Calculations on the surface reaction Al(CH$_3$)$_3$F_ads → Al(CH$_3$)$_2$F_ads + CH$_3$_ads over Mo(321) with optB88-vdW//rev-vdW-DF2 (remark: the same calculation in rev-vdW-DF2 missed its lab check; a bond is so stretched that an adsorbate may be little more than its pieces; the barrier may be far too high, as the path may not begin at the reactant's lowest pose; the path may not begin at the reactant's pose) yield an activation barrier from the adsorbed reactant of 0.32 eV. Calculations on the reaction Al(Me-amd)(CH3)* → Al(Me-amd)* + CH3* on Al-terminated RuAl(100) (Me-amd: N,N'-dimethylacetamidinate) with rev-vdW-DF2 (remark: this method missed its lab check) yield an activation barrier from the adsorbed reactant of 1.12 eV. Calculations on the dissociation of adsorbed CH$_2$NH$_2$ into adsorbed CH$_2$NH and H on Ru(10$\bar{1}$5) with optB88-vdW//rev-vdW-DF2 (remark: the same calculation in rev-vdW-DF2 missed its lab check) yield an activation barrier from the adsorbed reactant of 1.12 eV. Calculations on SiFN(CH$_3$)$_2$ dissociation into N(CH$_3$)$_2$ and SiF on the Si-terminated (011) surface of MnP-type RhSi (lattice axes b < a < c) with rev-vdW-DF2 (remark: this method missed its lab check; the top lies below the separated reactants or products) yield an activation barrier from the adsorbed reactant of 0.64 eV. With optB88-vdW//rev-vdW-DF2, we obtain for the reaction Al(C2H5)(Cp)* → Al(C2H5)* + (Cp)* on Al/Co-terminated CoAl(110) (remark: the same calculation in rev-vdW-DF2 missed its lab check) an activation barrier from the adsorbed reactant of 0.40 eV. Calculations on the elementary step Al(N(CH$_3$)$_2$)2(Me-amd)* → Al(N(CH$_3$)$_2$)2* + Me-amd* on the mixed Al/Rh termination of RhAl(110) (Me-amd: N,N'-dimethylacetamidinate) with rev-vdW-DF2 (remark: this method missed its lab check; the barrier may be far too high, as the path may not begin at the reactant's lowest pose) yield an activation barrier from the adsorbed reactant of 0.41 eV and an energy of the transition state relative to the gas-phase reactant of -2.15 eV. With optB88-vdW//rev-vdW-DF2, we obtain for the dissociation step *SiH$_3$SiH$_2$SiH$_2$ → *SiH$_2$SiH$_2$ + *SiH$_3$ on the (100) facet of CoSi terminated by both Co and Si (remark: the same calculation in rev-vdW-DF2 missed its lab check; an adsorbate has partly split) an activation barrier from the adsorbed reactant of 0.40 eV. With RPBE//rev-vdW-DF2, we obtain for the reaction CHCCHCHC* → CCHCHC* + CH* on Si-terminated NbSi2(10-12) (remark: the saddle has no imaginary mode on a rigid slab; the barrier may be too low, as DFT didn't follow the whole path) an activation barrier from the adsorbed reactant of 1.49 eV. Calculations on I atom transfer from adsorbed SiCl$_2$I to the Si-terminated CoSi$_2$(111) surface, leaving SiCl$_2$* with optB88-vdW//rev-vdW-DF2 (remark: the same calculation in rev-vdW-DF2 missed its lab check) yield an activation barrier from the adsorbed reactant of 0.09 eV. With optB88-vdW//rev-vdW-DF2, we obtain for the dissociation of adsorbed HCOOH into adsorbed COOH and H on Ir(211) (remark: the same calculation in rev-vdW-DF2 missed its lab check; the saddle is mainly another motion than the bond's breaking) an activation barrier from the adsorbed reactant of 0.16 eV and an energy of the transition state relative to the gas-phase reactant of -0.97 eV. Calculations on H abstraction from adsorbed AlH$_2$(N(CH$_3$)$_3$), giving AlH(N(CH$_3$)$_3$)* + H*, on Rh(111) with optB88-vdW//rev-vdW-DF2 (remark: the same calculation in rev-vdW-DF2 missed its lab check) yield an activation barrier from the adsorbed reactant of 0.06 eV. Calculations on the reaction cyclo[CH(SiI)CHCHCHCH]* → cyclo[CH(Si)CHCHCHCH]* + I* on Si-terminated Mo3Si(110) with RPBE//rev-vdW-DF2 (remark: the top lies below the separated reactants or products) yield an activation barrier from the adsorbed reactant of -0.04 eV. With r2SCAN+rVV10//rev-vdW-DF2, we obtain for the surface reaction CHCHCHC_ads → CHCHC_ads + CH_ads over Pt(111) (remark: the same calculation in rev-vdW-DF2 missed its lab check) an activation barrier from the adsorbed reactant of 1.09 eV. Calculations on SiH* dissociation to H* and Si* on δ-Ni$_2$Si(100) with Ni termination (indexed with b < a < c) with r2SCAN+rVV10//rev-vdW-DF2 (remark: the same calculation in rev-vdW-DF2 missed its lab check) yield an activation barrier from the adsorbed reactant of 0.29 eV. Calculations on the formation of MoF$_3$* and NH$_3$* from Mo(NH$_3$)F$_3$* on the Mo/N-terminated (001) facet of β-phase Mo$_2$N with RPBE//rev-vdW-DF2 yield an activation barrier from the adsorbed reactant of 1.03 eV. Calculations on the elementary step CH$_3$C* → CH$_2$C* + H* over the silicon-terminated (021) facet of C49-phase TiSi$_2$ (axis convention a < c < b) with RPBE//rev-vdW-DF2 yield an activation barrier from the adsorbed reactant of 1.28 eV.